Computed values

[rVV10] C20H8S2 (P21/c, monoclinic), P = 4.5 GPa: min. optical phonon freq. at Γ (imag. as negative) = 22.84 1/cm
[PET-OMat-S (machine-learned potential)] AgIrPt4Al8 (P2/m): min. optical phonon freq. at Γ (imag. as negative) = 72.46 1/cm
[MACE-MPA-0 (machine-learned potential)] Sr3Ga3Ge2TaO14 (P321): min. optical phonon freq. at Γ (imag. as negative) = 51.37 1/cm
[MACE-MPA-0 (machine-learned potential)] SrCr7O12 (Im-3): min. optical phonon freq. at Γ (imag. as negative) = -119.7 1/cm
[r2SCAN meta-GGA] CrV2ZnN (P4/mmm) (remark: doubtful): min. optical phonon freq. at Γ (imag. as negative) = 122.6 1/cm
[MACE-MPA-0+D3(BJ) (machine-learned potential)] C5H3Cl2HgI2P (C2/c, monoclinic): min. optical phonon freq. at Γ (imag. as negative) = 11.08 1/cm
[PET-OMat-S (machine-learned potential)] TiMoCo5Pt (Pmm2): min. optical phonon freq. at Γ (imag. as negative) = 122.0 1/cm
[MACE-MPA-0 (machine-learned potential)] CdPt5Pd2 (I4/mmm, tetragonal): min. optical phonon freq. at Γ (imag. as negative) = 70.16 1/cm
[GGA-PBEsol] SrNbB4 (P6/mmm, hexagonal): min. optical phonon freq. at Γ (imag. as negative) = 149.3 1/cm
[r2SCAN+D3(BJ)] C7H11NO4 (P21), at 4 GPa: min. optical phonon freq. at Γ (imag. as negative) = 48.47 1/cm
[r2SCAN meta-GGA] B1 yttrium nitride, (110) biaxial strain, ε = +0.8%: min. optical phonon freq. at Γ (imag. as negative) = 176.7 1/cm
[GGA-PBEsol] Pd4AuCuSn2 (Pmmm, orthorhombic), under biaxial strain of -4.5% in the (001) plane, other dimensions fixed: min. optical phonon freq. at Γ (imag. as negative) = 72.83 1/cm
[GGA-PBEsol] MnRhAgSn (F-43m, cubic): min. optical phonon freq. at Γ (imag. as negative) = 108.3 1/cm
[PET-OMAD-S (machine-learned potential)] SrLaAgSe3 (C2/m, monoclinic): min. optical phonon freq. at Γ (imag. as negative) = 29.69 1/cm
[MACE-MPA-0 (machine-learned potential)] Zr2In (Cmcm, orthorhombic): min. optical phonon freq. at Γ (imag. as negative) = 57.69 1/cm
[r2SCAN+D3(BJ)] C7H4F2Se (P21/m, monoclinic), P = 0.5 GPa (remark: doubtful: the cell isn't fully relaxed): min. optical phonon freq. at Γ (imag. as negative) = 25.11 1/cm